DFT results

Task: estimate the DD-RSH-CAM result for silicon at an interstitial site (Si$_\text{i}$) in c-boron nitride.
Answer: distance from the Si atom to its nearest neighbour, N (charge +4) 1.63 Å